Relaxed structures from a DFT study of a Ga dangling bond (backed by three N) near the interface of SiO2 on the polar faces of Al0.25Ga0.75N

They can include metastable forms and reference structures, such as a clean host or a free molecule. Learned potentials proposed many of the starting structures, and made any amorphous part.

A reaction's end (Al20FGa59H7N75O73Si33), relaxed in r2SCAN:
268
Lattice="11.4786 0 0 -0.4415 11.4701 0 0.8757 -0.6175 24.9292" pbc="T T T"
N 8.48 7.173 0.495
N 2.285 8.838 0.45
N 4.611 11.059 0.585
N 9.39 4.153 0.686
N 6.227 4.89 0.748
N 3.281 5.715 0.725
N 0.147 6.444 0.706
N 5.408 7.929 0.69
N 1.022 3.392 0.849
N 10.742 9.562 0.845
N 7.772 10.322 0.843
N 1.868 0.413 0.864
N 10.362 1.129 0.93
N 7.212 1.901 0.866
N 4.12 2.693 0.951
Ga 10.279 7.711 1.234
Ga 4.082 9.298 1.219
Ga 6.78 0.081 1.349
Ga 3.732 0.845 1.308
Ga 11.142 4.697 1.34
Ga 8.017 5.402 1.256
Ga 1.907 7.03 1.27
Ga 7.206 8.513 1.31
Al 1.039 10.065 1.283
Ga 9.001 2.388 1.405
Ga 2.774 3.971 1.429
Al 5.007 6.171 1.38
Al 9.473 10.852 1.437
Al 0.582 1.654 1.458
Ga 5.897 3.167 1.501
N 8.024 5.45 3.244
N 10.264 7.723 3.214
N 4.096 9.227 3.224
N 1.092 9.984 3.2
N 6.764 0.088 3.301
N 3.717 0.855 3.284
N 0.617 1.645 3.322
N 8.963 2.404 3.348
N 11.16 4.691 3.286
N 4.996 6.219 3.281
N 1.963 7.015 3.258
N 7.149 8.485 3.26
N 9.434 10.795 3.31
N 5.899 3.206 3.414
N 2.798 3.998 3.363
Ga 1.941 0.328 3.876
Ga 10.314 1.124 3.928
Ga 4.112 2.653 3.947
Ga 1.022 3.436 3.948
Ga 9.38 4.21 3.922
Al 6.309 4.977 3.923
Al 3.252 5.749 3.91
Ga 0.154 6.484 3.873
Ga 8.505 7.224 3.893
Al 5.414 7.989 3.869
Al 2.373 8.762 3.885
Ga 10.773 9.503 3.865
Ga 7.651 10.275 3.918
Ga 4.564 11.021 3.919
Ga 7.2 1.872 3.968
N 1.933 0.34 5.822
N 6.316 4.976 5.82
N 3.225 5.758 5.815
N 0.179 6.457 5.849
N 8.516 7.249 5.848
N 5.405 8.029 5.784
N 2.397 8.741 5.814
N 10.769 9.517 5.814
N 10.31 1.114 5.862
N 7.183 1.838 5.904
N 4.106 2.651 5.889
N 0.987 3.447 5.882
N 9.431 4.216 5.868
N 7.614 10.312 5.877
N 4.591 11.009 5.887
Al 11.171 4.703 6.444
Al 1.92 6.986 6.423
Al 6.756 0.088 6.489
Ga 3.692 0.84 6.481
Ga 0.609 1.618 6.465
Ga 8.973 2.399 6.456
Ga 5.892 3.188 6.489
Ga 2.775 3.96 6.459
Ga 8.073 5.466 6.515
Ga 5.002 6.249 6.507
Ga 10.297 7.748 6.459
Ga 7.168 8.509 6.499
Al 4.133 9.259 6.459
Ga 1.05 10.034 6.461
Ga 9.424 10.783 6.45
N 11.167 4.68 8.326
N 1.927 6.962 8.328
N 6.752 0.107 8.387
N 3.668 0.888 8.437
N 0.644 1.571 8.406
N 8.972 2.386 8.376
N 5.864 3.227 8.444
N 2.806 3.918 8.403
N 10.274 7.777 8.406
N 4.172 9.236 8.376
N 1.066 10.098 8.43
N 9.434 10.769 8.388
N 8.029 5.448 8.468
N 5.05 6.247 8.511
N 7.128 8.482 8.466
Al 4.122 2.669 8.942
Ga 0.113 6.47 8.942
Ga 2.375 8.76 8.93
Ga 10.306 1.104 8.977
Ga 7.205 1.907 9.03
Ga 1.001 3.39 8.997
Ga 9.406 4.168 9.018
Ga 3.264 5.691 9.035
Ga 7.654 10.284 9.008
Ga 4.552 11.049 9.046
Al 1.956 0.375 9.061
Al 6.319 4.949 9.135
Ga 8.512 7.243 9.104
Ga 10.775 9.542 9.08
Al 5.417 8.013 9.156
N 4.103 2.723 10.785
N 10.304 1.126 10.879
N 0.953 3.316 10.932
N 9.424 4.103 10.931
N 0.147 6.495 10.863
N 2.357 8.68 10.867
N 7.695 10.291 10.926
N 1.995 0.401 11.013
N 7.254 1.911 10.982
N 8.536 7.244 11.044
N 4.522 11.032 11.037
N 6.323 4.929 11.093
N 3.19 5.707 11.067
N 5.338 8.077 11.148
N 10.829 9.583 11.079
Al 1.861 6.954 11.225
Ga 6.791 0.109 11.535
Ga 2.714 3.866 11.498
Ga 11.184 4.681 11.511
Ga 9.438 10.839 11.541
Ga 3.8 1.017 11.576
Al 0.556 1.552 11.582
Al 9.02 2.366 11.561
Ga 5.833 3.084 11.599
Ga 1.179 10.06 11.588
Ga 8.165 5.411 11.67
Ga 10.326 7.747 11.745
Ga 7.219 8.538 11.685
Al 3.939 9.338 11.671
Ga 4.995 6.212 11.802
O 5.094 1.981 13.054
O 2.669 9.754 13.111
O 11.681 0.912 13.171
F 2.517 3.218 13.154
O 11.42 5.15 13.245
O 6.937 -0.102 13.303
O 9.293 2.115 13.255
H 10.541 7.859 13.258
O 8.73 5.268 13.376
O 7.533 8.883 13.456
O 5.054 5.984 13.614
O 9.078 11.016 13.752
Si 10.277 1.063 13.968
Si 7.503 10.375 14.048
Si 10.122 5.237 14.185
O 3.343 7.688 14.515
H 2.017 0.555 14.62
Si 5.266 2.271 14.669
Si 3.024 9.258 14.671
O 6.459 3.401 14.751
Si 4.164 6.332 14.915
O 4.395 10.051 14.912
H 2.623 0.586 15.049
O 2.99 5.224 15.121
O 10.195 3.989 15.204
O 10.143 6.544 15.18
O 3.86 2.746 15.28
O 10.628 1.445 15.497
O 5.683 1 15.568
O 6.933 10.425 15.573
O 1.186 3.189 15.663
Si 2.705 3.76 15.766
O 1.927 9.433 15.843
O 7.79 5.595 15.884
Si 5.396 10.896 15.862
Si 11.1 2.938 16
Si 7.163 4.078 16.055
O 5.035 6.564 16.303
Si 8.985 6.669 16.285
O 8.673 8.268 16.509
O 8.172 3.015 16.736
O 10.962 9.64 16.659
O 5.952 4.272 17.123
Si 1.001 9.346 17.184
O 2.921 3.92 17.342
Si 9.506 9.389 17.35
O 4.901 10.539 17.351
O 10.658 3.063 17.568
Si 5.6 5.767 17.64
O 8.656 10.75 17.619
O 9.493 6.186 17.747
O 1.077 7.894 17.944
Si 9.102 2.973 18.072
O 1.487 10.495 18.245
O 6.935 6.286 18.462
Si 3.147 4.636 18.738
O 4.407 5.662 18.716
Si 8.507 0.043 18.949
O 8.906 1.595 18.871
Si 8.441 5.786 18.916
O 9.889 8.903 18.854
Si 4.963 10.989 18.904
O 4.517 0.865 19.109
O 8.603 4.173 19.06
O 1.85 5.537 19.079
O 6.934 -0.086 19.15
Si 1.387 7.061 19.327
O 3.455 3.416 19.739
Si 1.724 -0.377 19.755
O 4.491 9.707 19.8
O 2.116 1.185 19.919
Si 3.608 1.845 20.046
O 2.597 7.843 20.054
Si 9.976 9.836 20.188
O 11.233 10.842 20.182
O 8.895 6.503 20.287
O 11.571 6.888 20.303
O 8.695 10.799 20.264
Si 3.298 9.125 20.739
O 2.206 10.316 20.829
Si 10.174 7.126 21.069
O 10.036 8.72 21.334
O 4.335 1.89 21.487
O 5.783 -0.261 22.076
O 3.657 8.676 22.267
Si 5.239 1.155 22.583
O 10.09 6.452 22.573
O 5.337 4.174 23.239
O 1.554 7.312 23.238
O 6.152 8.633 23.161
O 11.472 4.274 23.286
O 2.743 4.699 23.346
O 6.439 1.929 23.363
O 10.191 1.912 23.382
O 8.77 4.098 23.383
O 7.389 6.248 23.403
O 1.54 0.881 23.494
O 4.673 6.603 23.541
Ga 6.01 10.372 23.521
O 8.196 -0.564 23.565
O 8.729 8.325 23.574
Si 2.693 8.383 23.557
O 10.332 10.346 23.617
O 4.123 0.648 23.727
Ga 7.009 3.709 23.727
Ga 1.181 5.573 23.678
Si 8.945 6.739 23.685
O 1.986 9.861 23.674
Si 10.2 3.457 23.797
Si 6.142 7.233 23.841
Ga 11.275 0.589 23.878
Si 4.194 5.071 23.851
Si 2.708 -0.056 24.03
Si 8.858 9.855 23.998
H 8.05 1.255 24.77
H 1.927 2.764 24.753
H 11.563 9.038 24.753
H 5.088 2.119 24.866

A reaction's end (Al20FGa59H7N75O73Si33), relaxed in r2SCAN:
268
Lattice="11.4786 0 0 -0.4415 11.4701 0 0.8757 -0.6175 24.9292" pbc="T T T"
N 2.26 8.836 0.421
N 8.46 7.184 0.485
N 4.582 11.055 0.561
N 9.361 4.155 0.661
N 6.207 4.892 0.723
N 3.259 5.714 0.695
N 0.12 6.443 0.677
N 5.391 7.925 0.661
N 1.834 0.409 0.841
N 7.183 1.899 0.843
N 0.994 3.391 0.823
N 10.717 9.561 0.816
N 7.742 10.314 0.807
N 10.333 1.133 0.908
N 4.093 2.697 0.937
Ga 7.993 5.406 1.237
Ga 1.881 7.026 1.241
Ga 10.257 7.711 1.214
Ga 4.056 9.29 1.191
Ga 6.752 0.08 1.322
Ga 3.702 0.846 1.284
Ga 11.114 4.695 1.313
Ga 7.179 8.512 1.293
Al 1.012 10.061 1.262
Al 0.552 1.655 1.437
Ga 8.968 2.39 1.382
Ga 2.744 3.974 1.405
Al 4.981 6.169 1.356
Al 9.443 10.851 1.404
Ga 5.871 3.167 1.479
N 7.986 5.446 3.221
N 1.927 7.009 3.229
N 10.229 7.718 3.189
N 7.11 8.483 3.235
N 4.059 9.221 3.192
N 1.054 9.981 3.177
N 6.725 0.088 3.271
N 3.678 0.853 3.257
N 0.58 1.646 3.299
N 8.921 2.406 3.324
N 2.761 3.997 3.337
N 11.123 4.688 3.258
N 4.96 6.215 3.257
N 9.393 10.793 3.277
N 5.861 3.205 3.39
Ga 0.119 6.478 3.849
Al 5.374 7.985 3.845
Ga 10.73 9.5 3.833
Ga 1.903 0.327 3.853
Ga 10.272 1.124 3.894
Ga 7.157 1.872 3.948
Ga 4.073 2.653 3.923
Ga 0.986 3.439 3.926
Ga 9.345 4.209 3.901
Al 6.27 4.972 3.905
Al 3.215 5.744 3.89
Ga 8.465 7.219 3.866
Al 2.335 8.755 3.855
Ga 7.608 10.274 3.888
Ga 4.523 11.018 3.889
N 1.881 0.338 5.799
N 10.255 1.115 5.825
N 9.39 4.215 5.846
N 6.268 4.966 5.801
N 3.179 5.749 5.794
N 0.135 6.447 5.823
N 8.463 7.239 5.816
N 5.357 8.023 5.756
N 2.35 8.732 5.781
N 10.709 9.508 5.78
N 7.556 10.308 5.841
N 7.128 1.837 5.884
N 4.058 2.648 5.861
N 0.946 3.451 5.856
N 4.537 11.004 5.852
Ga 0.551 1.629 6.427
Ga 8.921 2.401 6.427
Al 11.129 4.696 6.434
Al 1.875 6.976 6.4
Ga 10.243 7.73 6.418
Al 4.085 9.254 6.429
Ga 0.995 10.021 6.41
Ga 9.361 10.785 6.402
Al 6.697 0.084 6.46
Ga 3.648 0.841 6.456
Ga 5.833 3.183 6.487
Ga 2.734 3.952 6.455
Ga 8.024 5.457 6.495
Ga 4.955 6.242 6.487
Ga 7.12 8.503 6.468
N 8.912 2.392 8.344
N 11.124 4.668 8.321
N 1.875 6.952 8.303
N 4.115 9.229 8.344
N 9.348 10.777 8.335
N 6.675 0.1 8.354
N 3.605 0.882 8.406
N 0.568 1.591 8.361
N 5.793 3.22 8.448
N 2.765 3.908 8.4
N 7.976 5.434 8.446
N 10.205 7.744 8.361
N 7.076 8.474 8.431
N 0.984 10.073 8.376
N 5.001 6.239 8.48
Al 1.871 0.371 8.948
Ga 10.236 1.107 8.933
Ga 0.064 6.462 8.923
Ga 2.322 8.752 8.884
Ga 7.148 1.894 8.996
Al 4.055 2.651 8.987
Ga 0.974 3.391 9.013
Ga 9.356 4.164 9.01
Ga 3.22 5.684 9.034
Ga 10.661 9.52 8.976
Ga 7.572 10.283 8.973
Ga 4.479 11.039 9.043
Al 6.265 4.95 9.123
Ga 8.448 7.226 9.081
Al 5.365 8.002 9.124
N 1.838 0.364 10.847
N 10.222 1.122 10.838
N 4.028 2.656 10.847
N 11.577 6.492 10.846
N 2.275 8.712 10.838
N 7.21 1.895 10.928
N 9.38 4.103 10.931
N 7.592 10.295 10.89
N 0.946 3.308 10.96
N 3.152 5.732 11.034
N 8.471 7.227 11.024
N 10.664 9.548 10.967
N 4.427 11.005 11.029
N 6.275 4.942 11.084
N 5.301 8.06 11.09
Al 1.814 6.966 11.209
Ga 0.983 10.047 11.256
Ga 6.685 0.12 11.518
Al 0.478 1.536 11.495
Al 8.954 2.361 11.539
Ga 5.802 3.093 11.542
Ga 11.154 4.672 11.504
Ga 9.329 10.841 11.482
Ga 3.599 0.914 11.551
Ga 2.703 3.876 11.656
Ga 8.122 5.407 11.688
Ga 10.252 7.731 11.709
Ga 7.156 8.535 11.65
Al 3.91 9.277 11.692
Ga 4.942 6.229 11.795
O 11.662 0.993 13.118
O 5.469 2.237 13.14
O 9.241 2.143 13.246
H 2.717 3.841 13.183
O 11.4 5.155 13.238
H 10.489 7.878 13.215
O 3.024 9.254 13.235
O 6.888 -0.108 13.286
F 3.089 0.978 13.332
O 8.714 5.296 13.409
O 7.519 8.897 13.416
O 5.035 6.214 13.638
O 9.064 11.046 13.67
Si 10.266 1.097 13.914
Si 7.497 10.392 13.998
Si 10.118 5.255 14.2
H 3.34 1.956 14.363
Si 5.508 2.348 14.709
Si 3.187 9.206 14.851
O 3.783 2.579 15.069
O 6.423 3.614 15.07
Si 4.367 6.33 15.097
O 4.372 10.259 15.105
O 10.258 4.008 15.232
O 3.202 5.165 15.202
O 10.184 6.553 15.211
O 3.58 7.715 15.283
O 10.667 1.458 15.446
O 7.014 10.471 15.55
O 5.853 1.123 15.672
O 1.27 3.21 15.68
Si 2.776 3.754 15.821
O 1.881 9.528 15.783
Si 5.518 10.991 15.947
Si 11.154 2.925 15.986
O 7.959 5.522 16.105
Si 7.318 4.04 16.346
O 5.354 6.29 16.415
Si 9.111 6.666 16.398
O 8.709 8.243 16.6
O 10.938 9.7 16.715
O 8.342 2.893 16.835
Si 1.009 9.411 17.151
O 3.224 3.77 17.347
Si 9.507 9.394 17.436
O 5.175 10.649 17.473
O 10.819 3.001 17.581
O 6.245 4.144 17.559
O 8.603 10.713 17.758
Si 5.812 5.674 17.864
O 9.685 6.229 17.853
O 1.101 7.964 17.935
Si 9.293 2.904 18.167
O 1.525 10.561 18.2
Si 3.254 4.618 18.729
O 7.118 6.281 18.659
O 1.947 5.564 18.833
O 4.526 5.623 18.829
O 9.929 8.88 18.919
Si 5.52 -0.396 19.024
O 9.127 1.553 19.017
Si 8.649 5.772 19.019
Si 8.579 0.038 19.12
O 8.834 4.155 19.106
O 4.561 0.913 19.153
Si 1.489 7.067 19.251
O 7.008 0.073 19.399
Si 1.759 -0.369 19.726
O 3.404 3.439 19.798
O 4.566 9.752 19.837
O 2.15 1.183 19.946
O 2.735 7.81 19.965
Si 3.623 1.868 20.087
O 11.261 10.883 20.14
Si 10.071 9.809 20.247
O 11.751 6.814 20.322
O 9.094 6.465 20.398
O 8.752 10.718 20.401
Si 3.351 9.112 20.709
O 2.212 10.257 20.771
Si 10.385 7.102 21.14
O 10.296 8.7 21.378
O 4.343 1.933 21.523
O 5.748 -0.253 22.085
O 3.657 8.661 22.246
Si 5.234 1.168 22.608
O 10.224 6.467 22.662
O 6.161 8.628 23.131
O 5.329 4.168 23.217
O 1.545 7.308 23.206
O 8.768 4.11 23.345
O 11.491 4.221 23.269
O 2.734 4.714 23.308
O 6.443 1.93 23.377
O 10.149 1.904 23.361
O 7.415 6.258 23.374
O 8.171 -0.564 23.54
O 1.518 0.881 23.466
O 4.686 6.595 23.507
O 8.748 8.332 23.503
Si 2.677 8.384 23.529
Ga 5.988 10.36 23.511
O 1.98 9.868 23.631
O 10.309 10.36 23.598
O 4.099 0.665 23.731
Ga 7.007 3.72 23.711
Ga 1.158 5.568 23.652
Si 8.972 6.752 23.672
Si 10.185 3.45 23.773
Si 4.185 5.071 23.821
Si 6.151 7.227 23.811
Ga 11.252 0.599 23.859
Si 2.684 -0.053 24.011
Si 8.836 9.856 23.965
H 8.017 1.258 24.747
H 1.897 2.763 24.727
H 11.539 9.033 24.724
H 5.059 2.132 24.854

A reaction's end (Al20FGa59H7N75O73Si33), relaxed in r2SCAN:
268
Lattice="11.4786 0 0 -0.4415 11.4701 0 0.8757 -0.6175 24.9292" pbc="T T T"
N 2.255 8.824 0.415
N 8.452 7.173 0.48
N 4.576 11.04 0.553
N 9.354 4.144 0.651
N 6.2 4.88 0.716
N 3.253 5.703 0.684
N 0.113 6.432 0.666
N 5.385 7.912 0.652
N 1.824 0.395 0.84
N 7.175 1.887 0.835
N 0.986 3.379 0.815
N 10.708 9.547 0.809
N 7.735 10.302 0.8
N 10.326 1.123 0.901
N 4.083 2.686 0.93
Ga 7.985 5.395 1.229
Ga 1.874 7.013 1.232
Ga 10.249 7.698 1.207
Ga 4.05 9.277 1.183
Ga 6.745 0.067 1.314
Ga 3.694 0.833 1.271
Ga 11.106 4.684 1.304
Al 4.974 6.157 1.347
Ga 7.17 8.5 1.286
Al 1.002 10.047 1.254
Al 0.544 1.643 1.431
Ga 8.959 2.379 1.372
Ga 2.735 3.964 1.396
Al 9.435 10.839 1.394
Ga 5.863 3.155 1.471
N 3.67 0.839 3.247
N 11.113 4.675 3.249
N 7.976 5.433 3.213
N 4.95 6.2 3.249
N 1.918 6.993 3.22
N 10.218 7.703 3.181
N 7.1 8.469 3.228
N 4.05 9.206 3.183
N 1.044 9.964 3.167
N 6.716 0.074 3.262
N 0.57 1.634 3.293
N 8.911 2.393 3.313
N 2.751 3.984 3.328
N 9.383 10.778 3.267
N 5.851 3.192 3.381
Ga 1.893 0.311 3.839
Ga 0.109 6.465 3.84
Al 5.365 7.97 3.837
Al 2.326 8.74 3.845
Ga 10.719 9.486 3.824
Ga 10.26 1.11 3.882
Ga 7.147 1.858 3.938
Ga 4.064 2.639 3.913
Ga 0.976 3.427 3.917
Ga 9.333 4.195 3.891
Al 6.261 4.958 3.897
Al 3.206 5.73 3.882
Ga 8.455 7.205 3.859
Ga 7.598 10.26 3.879
Ga 4.514 11.002 3.877
N 5.346 8.005 5.748
N 1.868 0.319 5.783
N 10.239 1.099 5.812
N 0.934 3.437 5.849
N 9.375 4.201 5.836
N 6.257 4.951 5.794
N 3.168 5.731 5.789
N 0.122 6.433 5.814
N 8.45 7.224 5.809
N 2.339 8.713 5.771
N 10.695 9.492 5.771
N 7.544 10.291 5.832
N 4.528 10.984 5.839
N 7.117 1.822 5.874
N 4.047 2.632 5.851
Ga 3.637 0.82 6.436
Ga 0.537 1.608 6.405
Ga 8.908 2.386 6.419
Ga 2.724 3.933 6.447
Al 11.112 4.683 6.42
Al 1.862 6.96 6.389
Ga 10.229 7.715 6.41
Al 4.073 9.236 6.421
Ga 0.984 10.002 6.398
Ga 9.348 10.77 6.392
Al 6.686 0.068 6.451
Ga 5.823 3.167 6.478
Ga 8.011 5.443 6.49
Ga 4.945 6.227 6.478
Ga 7.107 8.488 6.462
N 6.664 0.085 8.342
N 0.551 1.567 8.337
N 8.9 2.378 8.336
N 11.101 4.657 8.305
N 1.861 6.933 8.296
N 4.102 9.205 8.333
N 9.332 10.761 8.324
N 3.593 0.856 8.376
N 5.783 3.204 8.438
N 2.752 3.885 8.404
N 7.959 5.421 8.443
N 10.189 7.727 8.354
N 7.061 8.458 8.427
N 0.97 10.05 8.361
N 4.987 6.222 8.475
Al 1.861 0.353 8.93
Ga 10.221 1.088 8.922
Ga 11.526 6.447 8.916
Ga 2.311 8.734 8.877
Ga 7.138 1.878 8.99
Al 4.053 2.606 8.968
Ga 0.936 3.367 8.968
Ga 9.337 4.15 9.005
Ga 3.207 5.675 9.01
Ga 10.645 9.504 8.964
Ga 7.557 10.268 8.966
Ga 4.463 11.02 9.035
Al 6.25 4.934 9.122
Ga 8.431 7.213 9.082
Al 5.352 7.985 9.123
N 1.813 0.344 10.806
N 10.204 1.108 10.829
N 4.029 2.596 10.827
N 11.56 6.474 10.838
N 2.26 8.688 10.834
N 7.199 1.883 10.924
N 0.907 3.287 10.921
N 9.362 4.092 10.927
N 7.579 10.281 10.885
N 3.133 5.702 11.044
N 8.451 7.218 11.029
N 10.643 9.53 10.954
N 4.422 10.974 10.994
N 6.26 4.931 11.087
N 5.286 8.03 11.095
Al 1.792 6.948 11.219
Ga 0.965 10.036 11.223
Ga 2.689 3.833 11.411
Ga 6.661 0.102 11.495
Al 0.469 1.502 11.472
Al 8.944 2.347 11.54
Ga 5.791 3.075 11.534
Ga 11.132 4.659 11.502
Ga 9.316 10.829 11.474
Ga 3.574 0.853 11.67
Ga 8.111 5.395 11.695
Ga 10.236 7.719 11.702
Ga 7.14 8.532 11.659
Al 3.901 9.262 11.678
Ga 4.935 6.21 11.82
O 11.678 0.949 13.1
H 3.263 0.779 13.174
O 9.288 2.161 13.24
O 5.438 2.333 13.17
F 2.569 3.563 13.21
O 11.402 5.147 13.23
H 10.477 7.87 13.208
O 3.04 9.211 13.234
O 6.89 -0.031 13.271
O 8.725 5.312 13.413
O 7.465 8.946 13.424
O 4.963 6.161 13.669
O 9.051 11.066 13.698
Si 10.295 1.101 13.916
Si 7.465 10.445 14.002
H 3.405 2.919 14.122
Si 10.129 5.263 14.205
Si 5.515 2.449 14.735
Si 3.214 9.268 14.848
O 3.834 2.846 15.061
O 6.517 3.657 15.061
O 4.286 10.446 15.054
Si 4.372 6.389 15.154
O 10.212 6.567 15.211
O 10.269 4.027 15.251
O 3.092 5.357 15.347
O 10.728 1.488 15.435
O 3.783 7.863 15.351
O 6.949 10.537 15.545
O 5.815 1.228 15.717
O 1.288 3.298 15.777
O 1.886 9.509 15.775
Si 5.901 -0.384 15.938
Si 2.77 3.896 15.92
Si 11.178 2.955 16.011
O 8 5.543 16.132
Si 7.366 4.058 16.365
O 5.381 6.269 16.446
Si 9.151 6.684 16.41
O 8.735 8.259 16.599
O 10.96 9.715 16.719
O 8.376 2.899 16.854
Si 1.028 9.416 17.152
O 3.29 3.806 17.415
Si 9.528 9.411 17.436
O 5.107 10.691 17.451
O 10.838 3.001 17.605
O 6.288 4.146 17.577
O 8.627 10.732 17.746
Si 5.849 5.672 17.895
O 9.727 6.252 17.867
O 1.114 7.971 17.941
Si 9.316 2.91 18.191
O 1.546 10.566 18.203
O 7.157 6.292 18.673
Si 3.297 4.651 18.797
O 1.987 5.591 18.867
O 4.583 5.636 18.891
O 9.941 8.892 18.92
Si 5.509 -0.369 19.009
O 9.135 1.56 19.041
Si 8.687 5.788 19.029
Si 8.588 0.045 19.112
O 8.869 4.171 19.122
O 4.575 0.954 19.174
Si 1.506 7.091 19.266
O 7.012 0.071 19.356
Si 1.764 -0.349 19.722
O 4.565 9.782 19.832
O 2.149 1.207 19.93
O 3.412 3.468 19.865
O 2.744 7.846 19.977
Si 3.618 1.887 20.11
O 11.266 10.899 20.133
Si 10.078 9.821 20.247
O 11.77 6.831 20.335
O 9.118 6.481 20.411
O 8.751 10.719 20.395
Si 3.359 9.147 20.718
O 2.219 10.294 20.782
Si 10.405 7.118 21.153
O 10.312 8.717 21.383
O 4.314 1.92 21.558
O 5.758 -0.255 22.076
O 3.663 8.689 22.255
Si 5.229 1.151 22.616
O 10.24 6.474 22.672
O 6.164 8.616 23.119
O 5.33 4.167 23.202
O 1.559 7.291 23.187
O 8.763 4.1 23.332
O 11.486 4.209 23.259
O 2.73 4.699 23.299
O 6.431 1.922 23.387
O 10.146 1.893 23.352
O 7.416 6.248 23.366
O 8.166 -0.573 23.534
O 1.518 0.871 23.461
O 4.679 6.589 23.496
O 8.744 8.325 23.493
Si 2.675 8.377 23.525
Ga 5.984 10.345 23.502
Ga 1.155 5.556 23.642
O 1.954 9.849 23.636
O 10.305 10.352 23.597
O 4.103 0.622 23.739
Ga 7.003 3.713 23.704
Si 8.972 6.746 23.668
Si 10.18 3.44 23.763
Si 4.181 5.062 23.809
Si 6.147 7.215 23.801
Ga 11.251 0.591 23.852
Si 2.675 -0.073 24.01
Si 8.831 9.848 23.959
H 8.006 1.245 24.739
H 1.889 2.751 24.719
H 11.531 9.019 24.717
H 5.056 2.124 24.848
